{"formula": "a-SiO₂ with an areal fluorine density of 4.1×10¹⁴ cm⁻²", "case": "etch step (*O)2SiF2 + Cl2(g) → (*O)SiClF2 + *OCl (Cl2 breaking the Si-O back bond), site with one Si atom initially bonded to two F (1.56, 1.58 Å) and two O (1.60, 1.61 Å), 1.45 nm² surface cell", "xc": "ωB97M-V//r²SCAN+rVV10 with a CCSD(T) cluster correction", "remark": "not checked against measurements; one patch of a glass that a learned potential made; one site of one small amorphous model; the surface is metastable, as it has a lower form", "adsorption energy before reaction (negative if bound) [eV]": -0.37, "product energy with respect to the separated reactants [eV]": 1.47}
{"formula": "clean Si(111)-(2×2) with adatoms", "case": "reaction B(CH3)3(g) → B(CH3)2* + CH3* (dissociative adsorption; B(CH3)2 goes to the Si rest atom and CH3 to the Si adatom) at an adatom and the nearest rest atom (bare Si and bare Si), cell cross-section 1.54 nm² parallel to the surface", "xc": "rev-vdW-DF2//r²SCAN+rVV10", "remark": "not checked against measurements", "adsorption energy before reaction (negative if bound) [eV]": -0.67, "E_rxn (product vs. separated reactants) [eV]": -1.54}